First-principles data

Crystal  System  Method  Remark  Result
surface reaction RhO(acac)(ads) → Rh(acac)(ads) + O(ads) on Rh(211)  acac: acetylacetonate  r²SCAN+rVV10//rev-vdW-DF2  this method puts whole depositions too far uphill; the slab's lower magnetic state isn't used  reaction energy for separately adsorbed reactants and products 0.02 eV
amorphous SiO2 surface with an OH density of 4.1 nm⁻²  reaction C6H4N3* + H2O → benzotriazole + OH* at a full inhibitor layer of benzotriazole (bound by benzotriazole + OH* → C6H4N3* + H2O; 2.1 per nm²), A = 1.45 nm² per cell  optB88-vdW//r²SCAN+rVV10  r2SCAN+rVV10 missed its lab check on layers' densities and losses; one patch of a glass that a learned potential made; the slab has a lower form  final-state energy with products adsorbed, relative to reactants at infinite separation -0.94 eV; overall reaction energy, separated reactants to separated products -0.03 eV; reaction energy for desorption of the gaseous product 0.91 eV